Computed values

Calculations on Gd2O3 (Pnma) with r2SCAN yield a lowest zone-center optical phonon frequency of 44 1/cm.
With PBEsol, we obtain for Sb₂Sn₇Te₂ (R3̄m) a formation energy of -0.09 eV atom⁻¹.
With r2SCAN, we obtain for aluminium diboride (Cmcm) a magnetic moment per atom of 0.00 μ_B/atom.
With HSE06, we obtain for ordered GeSe₀.₅S₀.₅ (P2₁/m) (carriers: electrons) an effective mass m* of electrons along the axis of smallest mass from the HSE06 hybrid functional of 0.32 m_e, a largest principal electron effective mass (HSE06) of 0.89 m_e, an assured electron DOS mass mde calculated with the HSE06 hybrid functional of 0.79 m_e, an electron Fermi-surface complexity factor calculated with the HSE06 hybrid functional of 4.5, an assured electron complexity factor (HSE06) of 3.3 and a HSE06 minimum direct CB1–CB2 splitting near the CBM of 0.00 eV.
Calculations on ReSeTe (F4̄3m) with r2SCAN+rVV10 yield a density of 9.72 g/cm^3, an energy above the convex hull of competing phases of 18 meV per atom and a cohesive energy of 4.62 eV atom⁻¹.
With Boltzmann equation in PET-MAD, on a structure that the potential relaxed and DFT didn't, we obtain for ZnMoN₂ (zinc molybdenum nitride) (P6₃mc) (temperature: 300) a relative weight of the Wigner coherence term in κ_lat at room temperature (BTE with an ML interatomic potential) of 0.55 %, a fractional four-phonon scattering rate Γ4/Γ_tot of heat-carrying phonons at room temperature from the Boltzmann transport equation (BTE) using an ML interatomic potential of 7.8 %, a Λ at κ_cum/κL = 0.5 (MLP-based phonon BTE, 300 K) of 28.3 nm, a κL along a at room temperature (MLIP, BTE) of 29.37 W/mK, a b-axis lattice thermal conductivity at room temperature (machine-learned interatomic potential, phonon BTE) of 29.37 W/mK and a c-axis lattice thermal conductivity at room temperature from the Boltzmann transport equation with a machine-learned potential of 12.65 W/mK.
With r2SCAN+rVV10, we obtain for Ga₂HgSb₄Si (I4̄2m) a formation energy of -0.04 eV atom⁻¹.
Calculations on Ti3Co2Cd (Fd-3m) with r2SCAN, at 300 K with vibrations yield a V(300 K) from r2SCAN with phonon contributions of 15.29 Å3/atom.